Simulation summary

According to PBE, Cs4AuI3 in Pm-3m has a crystal density of 3.91 g/cm³, a decomposition energy (negative if stable) of 8 meV/atom and a cohesive energy of 2.48 eV atom⁻¹.
According to r²SCAN+U, VO in P-3m1 has a calculated smallest direct gap of 2.06 eV.